SiH3 on Si-terminated tetragonal WSi2(112)
functional: optB88-vdW//rev-vdW-DF2
remark: the same calculation in rev-vdW-DF2 missed its lab check; some starts fell apart, so it may be short-lived
ΔE_form (ref. SiH4(g) and H2(g)): -0.84 eV

wurtzite GaN doped with Sc (41.7% of all cation sites), with the dopants restricted to alternating c-planes, stress-free conditions, Ga28Sc20N48 computational cell, concerted polarization reversal of the whole cell via the layered hexagonal geometry
functional: LDA
half of the polarisation reversal 2P_s along the c-axis: 115.1 μC/cm²

InGaZnO4 in the amorphous state, O atom (bonded to 1 In and 2 Ga; 3.10 Å from the defect) at an O vacancy (charge +2; the missing O was bonded to 2 In, 1 Ga and 1 Zn; nearest metals In at 2.3 Å, In at 2.3 Å, Zn at 2.5 Å, Ga at 2.9 Å and Ga at 3.2 Å)
functional: r²SCAN
remark: such values missed their lab check; a learned potential made the glass
¹⁷O quadrupole coupling constant (C_Q): 4.27 MHz
electric field gradient asymmetry parameter: 0.74

amorphous In-Ga mixed oxide with a molar In-to-Ga ratio of 1:2, In atom (bonded to 6 O at 2.17 to 2.26 Å), no defects, quench #2
functional: LAK on r2SCAN geometries
remark: such values missed their lab check, which had only other elements; a learned potential made the glass
¹¹⁵In NMR quadrupolar coupling parameter C_Q: 135 MHz

oxygen impurity at a Σ13 (431)/[-111] symmetric tilt grain boundary in face-centered cubic copper, dopant on Cu site, 3.07 dopant atoms/nm²
functional: r²SCAN
minimum O–Cu separation: 1.95 Å
q_Bader(O solute): -1.09 e
extra boundary-normal displacement of the grains compared with the clean boundary (positive = expansion): -0.18 Å

gaseous Rh(OMe)3, name: trimethoxorhodium
functional: CCSD(T)//ωB97X-D3(BJ)
remark: not checked against measurements
IP_vert: 8.51 eV
adiabatic ionization energy (AIE): 8.06 eV
VEA: 0.67 eV
adiabatic electron affinity (AEA): 1.80 eV
vertical detachment energy of the anion: 2.67 eV

zircon-type hafnium silicate, missing O atom (v_{O}), spin state with total moment 0 μB for defect charge -2 and 1 μB for defect charge -3
functional: r²SCAN
remark: the spin is unsure; a lower electronic state was found; such energies were too low in their lab check
vertical photoionization energy for electron emission from charge state -3: 1.12 eV
vertical PL energy, valence band hole captured by the defect at q = -3: 4.87 eV

Rb + Cd system (two neutral atoms in free space), unrestricted formalism, lowest electronic state obtained
functional: scalar-relativistic CCSD(T)
remark: unlike r2SCAN's
excess of α over β electrons at an interatomic distance of 0.4 Å: 1
excess of α over β electrons at an interatomic distance of 0.5 Å: 1

hexagonal wurtzite ZnO(0001) surface hydroxylated with 5.6 bridge-bonded OH per nm², reaction O-H* + MoO2Cl2 → O-MoO2Cl* + HCl (first ligand exchange), A = 1.08 nm² per surface cell
functional: rev-vdW-DF2//r2SCAN+rVV10
remark: r2SCAN+rVV10 missed its lab check on barriers; a higher saddle may lie on the way; the polar slab has an unscreened field
ΔETS with reactants at infinite separation as reference: -1.35 eV
activation energy of the reverse reaction starting from the adsorbed products: 0.32 eV

C (Fd-3m), In on C's site, charge -1
functional: HSE06 (partly with r2SCAN force constants) + T-matrix
remark: not checked against measurements; from a small supercell, whose images affect the defect strongly
resonance frequency for phonon scattering: 6.2 THz

Y + Nb system (two neutral atoms in free space), lowest electronic state found, head-on collision, vs. center-of-mass energy
functional: scalar-relativistic Hartree-Fock
remark: not checked against measurements
closest-approach distance at 3000 eV: 0.4664 Å

Ru (P63/mmc), Rh on Ru's site at the top of the slip by 1/3[-12-10] on (10-10)
functional: RPBE on r2SCAN geometries
remark: not checked against measurements; the reference site may not be converged
segregation energy at the site closest to the fault plane (negative = bound): -0.115 eV

HiPr-amd adsorbed on Al/Ni-terminated NiAl(110), HiPr-amd: N,N'-diisopropylacetamidine
functional: detailed balance with unit sticking on optB88-vdW//rev-vdW-DF2
remark: the same calculation in rev-vdW-DF2 missed its lab check on binding energies
base-10 logarithm of the desorption rate constant in s⁻¹ at 200 °C: 3.0
base-10 logarithm of the desorption rate constant in s⁻¹ at 300 °C: 5.7
base-10 logarithm of the desorption rate constant in s⁻¹ at 400 °C: 7.6

β-silicon nitride, interstitial Ta atom (Ta_{i}), charge 0, spin 1/2, about S6 symmetry, nucleus: N with 3 Si at 1.75 to 1.76 Å and 1 Ta at 2.44 Å, 2.44 Å from the atom with the most spin, mean of 6 alike
functional: HSE06
¹⁴N Fermi contact hyperfine constant: -1.06 MHz
nitrogen-14 anisotropic hyperfine parameter (A∥ − a)/2: 0.19 MHz
CQ(¹⁴N): -1.34 MHz
asymmetry parameter η: 0.34
integrated spin magnetization in the atom's Voronoi volume: 0.011 electrons
l = 1 component of the spin population in the atom's PAW sphere: -0.001 electrons

Al/Rh-terminated RhAl(110) with adsorbed AlH(CH3)2
functional: r2SCAN+rVV10//rev-vdW-DF2
remark: the same calculation in rev-vdW-DF2 missed its lab check on binding energies; a bond is so stretched that an adsorbate may be little more than its pieces
adsorption Gibbs free energy ΔG_ads(T, p) at T = 200 °C and p = 10 Pa, harmonic approximation: -1.45 eV
adsorption Gibbs free energy ΔG_ads(T, p) at T = 300 °C and p = 10 Pa, harmonic approximation: -1.19 eV
adsorption Gibbs free energy ΔG_ads(T, p) at T = 400 °C and p = 10 Pa, harmonic approximation: -0.94 eV

[Bi(C2H8N2)(H2O)5]³⁺ dissolved in water, distorted pentagonal bipyramidal, singlet, ligand bound by 2 amine N; ligand, in any protonation state: ethylenediamine
functional: B3LYP-D4/C-PCM with no outer waters
shortest bond length from Bi to the ligand's amine N: 2.394 Å
longest bond length from Bi to the ligand's amine N: 2.417 Å
min. Bi–water bond length: 2.473 Å
maximum Bi–O distance to coordinated water: 2.670 Å

hexagonal AsNb3Te3 (P6_3/m), relaxed using the r2SCAN functional
functional: PBEsol + Boltzmann transport with a constant mean free path
remark: not checked against measurements
relative resistivity change in a transverse magnetic field (orbital effect, averaged over three axes, B times mean free path of 100 T nm): 3.7 %
relative resistivity change in a transverse magnetic field (orbital effect, averaged over three axes, B times mean free path of 1000 T nm): 97 %
relative resistivity change from orbital motion in a longitudinal magnetic field, averaged over three axes at Bℓ = 100 T nm: 1.7 %
relative resistivity change from orbital motion in a longitudinal magnetic field, averaged over three axes at Bℓ = 1000 T nm: 34 %

amorphous In2O3, O atom (bonded to 4 In; 3.28 Å from the defect) at an O vacancy holding one H (charge +1; as H on metal; the missing O was bonded to 3 In; nearest metals In at 2.3 Å, In at 2.7 Å, In at 2.8 Å, In at 2.8 Å and In at 3.6 Å)
functional: r²SCAN
remark: such values missed their lab check; a learned potential made the glass
¹⁷O quadrupole coupling constant (C_Q): -2.19 MHz
electric field gradient asymmetry parameter: 0.31

orthorhombic Ru2Si (Pnma), 0.2 at.% Ru-rich
functional: PBEsol + transition-state theory with r2SCAN vibrations
remark: the same calculation in r2SCAN missed its lab check on diffusion in compounds; a lower path may exist
local Arrhenius slope at 300 °C, as an activation energy, of the net-transport (not tracer) diffusivity of Si in the b direction: 3.69 eV
log10 of the mass-transport (non-tracer) diffusion coefficient of Si along the b axis in cm²/s at 100 °C: -51.4
log10 of the mass-transport (non-tracer) diffusion coefficient of Si along the b axis in cm²/s at 300 °C: -34.0
log10 of the mass-transport (non-tracer) diffusion coefficient of Si along the b axis in cm²/s at 400 °C: -29.1

gaseous BCl2
functional: PBE0-D3(BJ)
permanent dipole moment: 0.28 D
E_HOMO: -6.45 eV
theoretical HOMO/LUMO gap, ΔEH-L: 4.40 eV
zero-point vibrational correction: 11.9 kJ mol⁻¹
standard entropy S° at 298 K: 270 J/(mol K)
harmonic ν̃ of the most intense IR band: 1008 cm^-1

decomposition of adsorbed SiIN(C(CH3)(NCH(CH3)2))(CH(CH3)2) to adsorbed N,N'-diisopropylacetamidinate and adsorbed SiI on the silicon-terminated (111) surface of CoSi2, iPr-amd: N,N'-diisopropylacetamidinate
functional: optB88-vdW//rev-vdW-DF2
remark: the same calculation in rev-vdW-DF2 missed its lab check
ETS − EIS, with the adsorbed reactant as initial state: 1.25 eV

monoclinic ZrO2 (P21/c), S on O's site, on the O site with 3 Zr neighbours at a mean 2.09 Å, net spin 1 μB at charge +1 and 0 μB at charge 0
functional: r2SCAN + one-dimensional multiphonon theory with HSE06 coupling
remark: it has rearranged away from the named sites; one charge is never the lowest (negative U); the host also self-traps holes; from an extrapolated curve; depends on where the coupling is taken; such values missed their lab check badly, and real capture can be far faster
direct NMP hole capture cross section, 300 K, charge state 0: 7.2e-15 cm²

Ir(111)-(2×2)-O (θ = 1/4, fcc sites), C atom (in C5H5; bonded to H and 2 C, and to Ir of the surface; one of 5 alike) of the adsorbed product of the step RuCp2 → Ru(C5H5)* + C5H5*, 0.98 nm⁻² coverage
functional: r2SCAN ΔSCF on r2SCAN+rVV10 geometries
remark: its lab check passed, but had no case like this; the product may have lower forms
C 1s BE (vs. EF, one-point calibration to experiment): 284.08 eV

orthorhombic Si2N2O (disilicon dinitride oxide) (Cmc2_1), missing N atom neighboring a F-on-O substitution (v_{N}–F_{O}), charge -1, spin 1/2, about C1 symmetry, nucleus: Si with 1 O at 1.63 Å and 3 N at 1.72 to 1.73 Å, 2.99 Å from the atom with the most spin
functional: PBEsol on HSE06 geometries
integrated spin magnetization in the atom's Voronoi volume: 0.013 electrons

In-Ga-Zn oxide (amorphous, 3:2:1 metal atomic ratio), O atom (bonded to 3 In at 2.03 to 2.12 Å), no defects, quench #1
functional: r²SCAN
remark: such values missed their lab check; a learned potential made the glass; the sign means little, as η is near 1
¹⁷O quadrupole coupling constant (C_Q): 4.94 MHz
electric field gradient asymmetry parameter: 0.91

the aqueous cleavage of the B-F bond of [B(OH)2F-F]⁻ by OH⁻, 3 further explicit waters, etchant at 1 mol/L, dissociative path
functional: PBE0-D3(BJ)/SMD//B3LYP-D4
remark: this method missed its lab check; continuum solvation is poor at so high a charge
Gibbs free energy of association of the separated reactants into the reactant complex at 25 °C: 30.7 kJ mol⁻¹
Gibbs energy of the first transition state relative to the separated reactants (B-F breaks, 25 °C): 66.2 kJ/mol
ΔG(separated reactants → intermediate) for bond cleavage without replacement at 25 °C: 32.3 kJ mol⁻¹
free energy of the B–O bond-forming/H-transfer transition state TS2 at 25 °C relative to the reactants at infinite separation: 75.1 kJ mol⁻¹
G_rel of the product complex (25 °C, reference: infinitely separated reactants): 1.5 kJ mol⁻¹

a-Ta2O5 slab with 4.7 surface OH per nm², reaction O-H* + Ru(tmm)(CO)3 → O-Ru(CO)3(tmm·H)* (Ru(tmm)(CO)3 = tricarbonyl(trimethylenemethane)ruthenium) at a full inhibitor layer of trimethoxy(propyl)silane (bound by Si(nPr)(OMe)3 + H* → SiC5H13O2* + CH4O; 1.6 per nm²), A = 1.27 nm² per cell
functional: r2SCAN+rVV10
remark: an unconfirmed saddle; one patch of a glass that a learned potential made; the slab has a lower form
Bader charge of the reacting O atom at the transition state: -1.22 e
Bader charge of the reacting H atom at the transition state: 0.63 e
Bader charge of the reacting Ru atom at the transition state: 1.01 e
Bader charge of the reacting C atom at the transition state: -0.12 e

alpha-Al2O3 (R-3c), N on O's site next to N on O's site, in its lowest form at each charge
functional: HSE06
remark: the supercell may bias an open shell's anisotropy; not checked against measurements
linear strain dependence of the formation energy under in-plane biaxial tension on (001), defect charge +1, Fermi level pinned at the valence band edge: -88 meV/%
dE_f/dε for uniaxial stress ∥ [100] (ε > 0 in tension, q = +1, EF = E_VBM, min. over orientations): -49 meV/%
max ∂E_form/∂ε for [100] uniaxial stress, tension positive, maximum taken over orientations, charge state q = +1, εF = VBM: -8 meV/%

a free-standing (101) film of 8 cation layers cut from polar orthorhombic (Pca21) HfO2, polar axis c, at +1.5% biaxial strain, bare
functional: one-shot HSE06 on r2SCAN+rVV10 orbitals and geometries
remark: not checked against measurements
E_bulk(parent crystal, same strain) − E_bulk(monoclinic P21/c, unstrained): 87.4 meV per cation

amorphous SiO2 with 4.1 OH per nm², H2O adsorbed on a full inhibitor layer of 2,2,6,6-tetramethyl-3,5-heptanedione (enol) (bound by Hthd + OH* → C11H19O2* + H2O; 1.4 per nm²), 1.45 nm² cell
functional: r2SCAN+rVV10
remark: one patch of a glass that a learned potential made; the reference surface relaxed to a lower form; the slab has a lower form
nearest-neighbor distance from the molecule's H to surface O: 2.04 Å
total Bader charge of the adsorbed molecule: -0.01 e

the aqueous cleavage of the Si-H bond of SiH(SiH3)2-H (a cluster model of silicon) by water, 4 further explicit waters, in pure water, associative path
functional: r2SCAN-D4/SMD//B3LYP-D4
remark: this method missed its lab check
Gibbs energy of activation at 25 °C taken as the largest increase from the reactants or any preceding minimum: 105.2 kJ mol⁻¹
log10 of the per-bond transition state theory rate in s⁻¹ at 25 °C in pure H2O: -5.6

gas-phase silylation Ru(acac)2(CO)2 + SiH4 → Ru(SiH3)(acac)(CO)2 + Hacac, Hacac: acetylacetone (enol), acac: acetylacetonate
functional: transition-state theory with Eckart tunneling on PW6B95-D3(BJ)//ωB97X-D3(BJ)
remark: not checked against measurements; part of the path wasn't followed, so the barrier may be higher
log₁₀ of the rate coefficient in cm³ molecule⁻¹ s⁻¹ at 100 °C in the high-pressure limit: -27.0
log₁₀ of the rate coefficient in cm³ molecule⁻¹ s⁻¹ at 200 °C in the high-pressure limit: -24.1
log₁₀ of the rate coefficient in cm³ molecule⁻¹ s⁻¹ at 300 °C in the high-pressure limit: -22.2
log₁₀ of the rate coefficient in cm³ molecule⁻¹ s⁻¹ at 400 °C in the high-pressure limit: -20.8